First-principles data

BiSbSe3, nanosheet by HSE06 (remark: doubtful) => ionization potential (IP) 6.09 eV
NbMo3 (#123) by PET-OMAD-S (machine-learned potential) => elastic modulus C44 63.93 GPa, highest Gamma-point phonon wavenumber of the calculated cell 242.2 cm⁻¹
CoNiSSe (#156), superlattice period 1 + 1 by PBEsol => formation energy from the elements -0.31 eV/atom
GaSe (gallium(II) selenide), nanosheet by PBEsol+D3(BJ) => ionization potential (IP) 5.91 eV